Calculations on K5Hg2Te5 in C2/m with r2SCAN+rVV10 yield a bulk elastic modulus of 20 GPa.
With r2SCAN+rVV10, we obtain for Ca2InTaO6 in P21/c a bulk elastic modulus of 169 GPa.
Calculations on Sc3SiSe2 in C2/c with DFT (r2SCAN) yield a bulk elastic modulus of 84 GPa.
With DFT (PBEsol), we obtain for La2YSb2 in P4/mbm a bulk elastic modulus of 62 GPa.